Computed values

Crystal & Space group & Case & Functional & Remark & Result \\
\hline
alpha-Al2O3 & R-3c & Si on Al's site next to Ti on Al's site & HSE06 hybrid DFT & some electrons of Si_Al(-3) may be the host's own & binding energy E$_{b}$ (Fermi level at the conduction band minimum, positive means attraction) -0.25 eV \\
hafnon (HfSiO$_{4}$) & - & hafnium–oxygen divacancy & HSE06 hybrid DFT & - & binding energy E$_{b}$ (neutral pair from neutral constituents, positive means attraction) 6.09 eV \\
wurtzite GaN & - & complex formed by an Al-on-Ga substitution and F in an interstitial position & HSE06 hybrid DFT & Al_Ga–F_i can rearrange into a lower defect; F_i can rearrange into a lower defect & binding energy E$_{b}$ (Al$_{Ga}^{×}$ + F$_{i}^{•}$ → (Al$_{Ga}$-F$_{i}$)$^{•}$, positive means attraction) 0.30 eV; binding energy E$_{b}$ (Al$_{Ga}^{×}$ + F$_{i}$′ → (Al$_{Ga}$-F$_{i}$)′, positive means attraction) 0.34 eV \\
Si2N2O & Cmc21 & B on Si's site next to a vacancy of N & PBE0 & B_Si–v_N(+2) can rearrange into a lower defect; B_Si–v_N can rearrange into a lower defect; v_N can rearrange into a lower defect & binding energy E$_{b}$ (B$_{Si}^{•}$ + Vac$_{N}^{•}$ → (B$_{Si}$-Vac$_{N}$)$^{••}$, positive means attraction) 3.75 eV \\
low quartz (SiO$_{2}$) & - & complex formed by an As-on-Si substitution and an As-on-Si substitution & r2SCAN meta-GGA & - & binding energy E$_{b}$ (As$_{Si}^{•}$ + As$_{Si}^{•}$ → (As$_{Si}$-As$_{Si}$)$^{••}$, positive means attraction) -1.09 eV \\
baddeleyite-type HfO$_{2}$ & - & complex formed by an Al-on-Hf substitution and a Sn-on-Hf substitution & PBE0 & the host may rearrange around Al_Hf–Sn_Hf(+1); the host may rearrange around Al_Hf(+1) & binding energy E$_{b}$ (Al$_{Hf}^{•}$ + Sn$_{Hf}^{×}$ → (Al$_{Hf}$-Sn$_{Hf}$)$^{•}$, positive means attraction) 0.15 eV \\
beta-Ga2O3 & C2/m & Al on Ga's site next to Zn on Ga's site & r2SCAN meta-GGA & - & binding energy E$_{b}$ (Al$_{Ga}^{×}$ + Zn$_{Ga}^{•}$ → (Al$_{Ga}$-Zn$_{Ga}$)$^{•}$, positive means attraction) 0.04 eV; binding energy E$_{b}$ (Al$_{Ga}^{×}$ + Zn$_{Ga}^{×}$ → (Al$_{Ga}$-Zn$_{Ga}$)$^{×}$, positive means attraction) 0.03 eV; binding energy E$_{b}$ (Al$_{Ga}^{×}$ + Zn$_{Ga}$′ → (Al$_{Ga}$-Zn$_{Ga}$)′, positive means attraction) 0.03 eV \\
sphalerite ZnTe & - & complex formed by an Al-on-Zn substitution and a Cl-on-Te substitution & HSE06 hybrid DFT & Al_Zn–Cl_Te can rearrange into a lower defect & binding energy E$_{b}$ (Al$_{Zn}^{•}$ + Cl$_{Te}^{•}$ → (Al$_{Zn}$-Cl$_{Te}$)$^{••}$, positive means attraction) -0.23 eV \\
4H-SiC & P6$_{3}$mc & complex formed by a B-on-Si substitution and a C vacancy defect & r2SCAN meta-GGA & - & binding energy E$_{b}$ (B$_{Si}$′ + Vac$_{C}^{••}$ → (B$_{Si}$-Vac$_{C}$)$^{•}$, positive means attraction) 2.30 eV; binding energy E$_{b}$ (B$_{Si}$′ + Vac$_{C}^{•}$ → (B$_{Si}$-Vac$_{C}$)$^{×}$, positive means attraction) 1.77 eV; binding energy E$_{b}$ (B$_{Si}$′ + Vac$_{C}^{×}$ → (B$_{Si}$-Vac$_{C}$)′, positive means attraction) 0.92 eV \\
monoclinic ordered Hf$_{0.5}$Zr$_{0.5}$O$_{2}$ & Pc & complex formed by a La-on-Hf substitution and an Y-on-Zr substitution, an ordered alloy & r2SCAN meta-GGA & the host may rearrange around La_Hf(+1) & binding energy E$_{b}$ (La$_{Hf}^{•}$ + Y$_{Zr}$′ → (La$_{Hf}$-Y$_{Zr}$)$^{×}$, positive means attraction) 0.26 eV \\
hexagonal La2O3 & P-3m1 & Zr on La's site next to a vacancy of La & PBE0 & the host may rearrange around Zr_La–v_La(+1); the host may rearrange around v_La(0) & binding energy E$_{b}$ (Zr$_{La}^{•}$ + Vac$_{La}^{×}$ → (Zr$_{La}$-Vac$_{La}$)$^{•}$, positive means attraction) 0.64 eV \\
monoclinic InGaZnO$_{4}$ & P2/m & zinc divacancy, an ordered alloy & HSE06 hybrid DFT & v_Zn–v_Zn(0) can rearrange into a lower defect; v_Zn–v_Zn can rearrange into a lower defect; the host may rearrange around v_Zn(+1); a lower state of v_Zn(+1) may be missing & binding energy E$_{b}$ (Vac$_{Zn}$′ + Vac$_{Zn}^{•}$ → (Vac$_{Zn}$-Vac$_{Zn}$)$^{×}$, positive means attraction) 1.90 eV \\
molybdenite (MoS$_{2}$) & P6$_{3}$/mmc & complex formed by a Cl-on-S substitution and a S vacancy defect & HSE06 hybrid DFT & Cl_S–v_S(+1) has its parts in two layers & binding energy E$_{b}$ (Cl$_{S}^{•}$ + Vac$_{S}^{×}$ → (Cl$_{S}$-Vac$_{S}$)$^{•}$, positive means attraction) 0.00 eV \\
cubic CaF$_{2}$ & Fm$\bar{3}$m & complex formed by a La-on-Ca substitution and interstitial F & r2SCAN meta-GGA & - & binding energy E$_{b}$ (La$_{Ca}^{•}$ + F$_{i}^{×}$ → (La$_{Ca}$-F$_{i}$)$^{•}$, positive means attraction) 0.15 eV; binding energy E$_{b}$ (La$_{Ca}^{•}$ + F$_{i}$′ → (La$_{Ca}$-F$_{i}$)$^{×}$, positive means attraction) 0.89 eV \\
wurtzite ZnO & P6$_{3}$mc & complex formed by a N-on-O substitution and an O vacancy defect & HSE06 hybrid DFT & - & binding energy E$_{b}$ (Fermi level in the middle of the gap, positive means attraction) 0.96 eV; binding energy E$_{b}$ (Fermi level at the conduction band minimum, positive means attraction) 0.10 eV; binding energy E$_{b}$ (neutral pair from neutral constituents, positive means attraction) 0.63 eV \\
monoclinic ZrO$_{2}$ & - & complex formed by a Ti-on-Zr substitution and interstitial O & HSE06 hybrid DFT & the host may rearrange around Ti_Zr–O_i(-3) & binding energy E$_{b}$ (Fermi level at the conduction band minimum, positive means attraction) -0.11 eV \\
rhombohedral LaAlO3 & R-3c & vacancy of Al next to interstitial H & HSE06 hybrid DFT & the host may rearrange around v_Al–H_i(0) & binding energy E$_{b}$ (neutral pair from neutral constituents, positive means attraction) 6.28 eV \\
c-BN & - & complex formed by a Mg-on-B substitution and a B vacancy defect & HSE06 hybrid DFT & Mg_B–v_B can rearrange into a lower defect & binding energy E$_{b}$ (Mg$_{B}$′ + Vac$_{B}^{×}$ → (Mg$_{B}$-Vac$_{B}$)′, positive means attraction) 0.10 eV; binding energy E$_{b}$ (Mg$_{B}$′ + Vac$_{B}$′ → (Mg$_{B}$-Vac$_{B}$)′′, positive means attraction) -0.22 eV; binding energy E$_{b}$ (Mg$_{B}$′ + Vac$_{B}$′′ → (Mg$_{B}$-Vac$_{B}$)′′′, positive means attraction) -0.22 eV \\
wurtzite BeO & - & beryllium divacancy & PBE0 & v_Be–v_Be(-4) may not be converged; v_Be–v_Be can rearrange into a lower defect & binding energy E$_{b}$ (Vac$_{Be}$′′ + Vac$_{Be}$′′ → (Vac$_{Be}$-Vac$_{Be}$)′′′′, positive means attraction) -2.27 eV \\
cubic In$_{2}$O$_{3}$ & - & complex formed by a Zn-on-In substitution and an In vacancy defect & r2SCAN meta-GGA & the host may rearrange around Zn_In–v_In(0); the host may rearrange around v_In(+1) & binding energy E$_{b}$ (Zn$_{In}$′ + Vac$_{In}^{•}$ → (Zn$_{In}$-Vac$_{In}$)$^{×}$, positive means attraction) 1.13 eV \\
zinc-blende Si$_{0.5}$Ge$_{0.5}$ & - & complex formed by a Sb-on-Si substitution and a Sb-on-Si substitution, an ordered alloy & HSE06 hybrid DFT & - & binding energy E$_{b}$ (Fermi level at the valence band maximum, positive means attraction) -0.32 eV; binding energy E$_{b}$ (Fermi level in the middle of the gap, positive means attraction) -0.32 eV; binding energy E$_{b}$ (Fermi level at the conduction band minimum, positive means attraction) -0.32 eV; binding energy E$_{b}$ (neutral pair from neutral constituents, positive means attraction) -0.32 eV \\
zinc-blende ZnS & - & complex formed by a Cl-on-S substitution and a Zn vacancy defect & HSE06 hybrid DFT & the host may rearrange around Cl_S–v_Zn(+1); the host may rearrange around v_Zn(+1) & binding energy E$_{b}$ (Fermi level at the valence band maximum, positive means attraction) 0.66 eV \\
rutile (TiO$_{2}$) & - & oxygen–titanium divacancy & HSE06 hybrid DFT & sensitive to the host's soft mode; the host may rearrange around v_O–v_Ti(0); the host may rearrange around v_Ti(0) & binding energy E$_{b}$ (neutral pair from neutral constituents, positive means attraction) 4.57 eV \\
diamond cubic Si & Fd$\bar{3}$m & complex formed by a substitutional Bi dopant and F in an interstitial position & r2SCAN meta-GGA & - & binding energy E$_{b}$ (Bi$_{Si}^{•}$ + F$_{i}^{•}$ → (Bi$_{Si}$-F$_{i}$)$^{••}$, positive means attraction) -0.47 eV; binding energy E$_{b}$ (Bi$_{Si}^{•}$ + F$_{i}$′ → (Bi$_{Si}$-F$_{i}$)$^{×}$, positive means attraction) 0.87 eV \\